[r²SCAN] BiLaO2Te in I4/mmm, No. 139, random alloy: mean nearest-neighbor Bi–O bond distance = 2.32 Å, mean nearest-neighbor La–O bond distance = 2.41 Å
[r2SCAN with HSE06 band edges] AgZnVO4 in I-4, Nd on Ag's site (remark: further charges may be stable): FWHM at room temperature of the luminescence from hole capture by a centre of charge +1 = 0.51 eV
[r2SCAN with HSE06 band edges] Mg2VN3 in Cmc21, Al on Mg's site, in the growth that favours it most (remark: further charges may be stable): midgap formation energy = -0.08 eV
[r2SCAN+rVV10] BaMnBiF in P4/nmm, No. 129: shortest Ba–F distance = 2.66 Å, shortest Mn–Bi distance = 2.83 Å
[r²SCAN] MgSi2B12 in Pnma, No. 62, (101) surface, outermost layer B, subsurface SiB3, Mg, 2 B, 2 B, B, SiB3, Mg, 3 B, Si, B, 2 B, 2 B, 3 B and Si: E_vac − E_F = 4.23 eV
[r²SCAN] Ba5Mg18Si13 in P-62m, No. 189, (21-30) surface, outermost layer BaSi, subsurface BaMg and, on the other side, outermost layer BaMg, subsurface Si: mean surface energy γ = 0.94 J m⁻², half the trace of the mean surface stress tensor (tensile positive) = 0.5 N/m
[r2SCAN+rVV10] CuP10 in P-1, No. 2, neutral V_Cu center, site 2i at 0.23 0.82 0.75, Cu-rich: defect formation energy = 1.46 eV
[r²SCAN] MgZr3C2 in P63/mmc, (10-10) surface, ending in 0.5 Mg (out of MgZr) over Zr (out of ZrC), C (out of ZrC), Mg0.5Zr (out of MgZr) and ZrC: γ_surf = 1.79 J m⁻²
[r²SCAN] 2H-WSe2, H_i center: (0/+) CTL above the VBM = 0.99 eV
[r2SCAN with HSE06 band edges] RuPSe in P21/c, Cl on Se's site: FWHM at room temperature of the luminescence from hole capture by a centre of charge 0 = 0.23 eV
[HSE] monoclinic HfO2, (Sr_Hf–Ca_Hf) defect complex (remark: the host may rearrange around Ca_Hf–Sr_Hf(0); the host may rearrange around Ca_Hf(0); the host may rearrange around Sr_Hf(0)): E_bind (neutral defects, positive = bound) = 0.61 eV
[r2SCAN+rVV10] Re3Se4Cl in P-1, No. 2: theoretical minimum vertical gap between the valence and conduction bands = 1.46 eV, theoretical electronic band gap E_g with SOC included = 1.20 eV; vs measured: optical gap 1.48 eV (indirect, exfoliated multilayer flakes)
[HSE] TlCd(NO2)3 in R3, No. 146, Cd_Tl center: (0/+) CTL above the VBM = 2.80 eV, donor ionization energy (0/+) = 1.06 eV, acceptor ionization energy (−/0) = 2.83 eV, (−/0) CTL below the CBM = 1.02 eV
[r2SCAN+rVV10] NpCl3F in C2/m, No. 12: magnetic polarization J = 0.30 T
[PBE0] AlN, (H_i–Ti_Al) defect complex: E_bind ((Ti_Al-H_i)•• from Ti_Al• + H_i•, positive = bound) = -0.59 eV, E_bind ((Ti_Al-H_i)× from Ti_Al• + H_i′, positive = bound) = 1.33 eV, E_bind ((Ti_Al-H_i)′ from Ti_Al× + H_i′, positive = bound) = 0.73 eV, E_bind ((Ti_Al-H_i)′′ from Ti_Al′ + H_i′, positive = bound) = 0.09 eV
[r2SCAN with HSE06 band edges] MgGa2SiAs4 in I-42m, No. 121, Sn_Ga center: (0/+) CTL above the VBM = 1.54 eV, donor ionization energy (0/+) = 0.01 eV